Computed values

Q: What does r²SCAN+rVV10 give for a bilayer of MoSiGeN4 (N-Ge-N-Mo-N-Si-N from the bottom) on WSi2N4 with its upper layer shifted 1/6 of the cell's long diagonal from AbBcBbA AbBcBbA stacking (sites lettered from the bottom, anions in capitals, strained to a common lattice, AbBcBbA BcCaCcB is at 1/3) (remark: not checked against measurements)?
A: The energy vs. the AbBcBbA BcCaCcB stacking is 42.74 meV per unit cell, the interlayer distance between facing atomic planes is 3.195 angstrom and the electrostatic potential difference (vacuum above minus vacuum below) is 591.2 mV.